Al2AsSb [P3m1] / PBEsol on HSE06 bands+SOC / direction-averaged μ$_{e}$ at 300 K: 3084 cm²/Vs / in-plane (basal) electron mobility at 300 K: 3289 cm²/Vs / μ$_{e}$ along c at 300 K: 2674 cm²/Vs / mean electron mobility in the plane of strain at 300 K: 3289 cm²/Vs / electron mobility μ$_{⊥}$ (perpendicular to the strained plane, T = 300 K): 2674 cm²/Vs / isotropically averaged hole mobility (T = 300 K): 664.5 cm²/Vs
In$_{2}$Pt$_{2}$CdMg [P$\bar{4}$m2, No. 115] / vdW-DF-cx / ΔH$_{f}$: -0.38 eV/atom
AlInZrY [P4mm, No. 99] / WC / near-Fermi-level density of states (DOS, window half-width ≈ 0.2 eV): 0.816 states/eV per atom / mean Fermi speed: 3.098 10⁵ m/s
Ru$_{2}$GeAl [P4/mmm, No. 123] / PET-OMat-S (machine-learned potential) / frequency of the lowest Γ-point optical mode (negative values denote imaginary frequencies): 89.86 cm⁻¹